[r2SCAN meta-GGA] amorphous form of InGaZnO₄, H atom (neighbours Ga at 1.59 Å (which has 3 O), Ga at 2.07 Å (4 O); nearest O at 2.56 and 2.56 Å) at interstitial H (charge -1; as H on metal; nearest metals Ga at 1.6 Å, Ga at 2.1 Å, Zn at 3.3 Å, In at 3.3 Å and Ga at 3.3 Å) (remark: such values missed their lab check, which had only other elements; a learned potential made the glass; usually not the lowest form at this charge): quadrupole coupling C_Q of ²H = 0.062 MHz, field-gradient asymmetry η = 0.29